First-principles data

loss of one H atom from adsorbed CH3CH(CH3)OH to the Ru(0001) surface, leaving CH3C(CH3)OH* and H*, at a CH2CHCHCH2 precoverage of 2.0 per nm², surface cell area 1.02 nm²
functional: rev-vdW-DF2
C-H distance in the transition state (breaking bond): 1.53 Å
magnitude of the transition state's imaginary frequency (rigid slab): 938 cm-1
net Bader charge on the adsorbate in the transition state: -0.20 e
zero-point correction to the forward barrier: -0.18 eV

the reaction (CH3)3CNH2* → CH3C(CH2)(CH3)NH2* + H* on Ir(111) precovered with 3.1 acac per nm², 1.61 nm² cell, acac: acetylacetonate
functional: rev-vdW-DF2
remark: the layer has a lower arrangement that the search missed; the layer rearranges into a higher form than its reference, and a lower one may exist; the search may have missed a lower arrangement of the layer
C-H distance in the transition state (breaking bond): 1.50 Å
magnitude of the transition state's imaginary frequency (rigid slab): 867 cm-1
net Bader charge on the adsorbate in the transition state: 0.24 e
zero-point correction to the forward barrier: -0.14 eV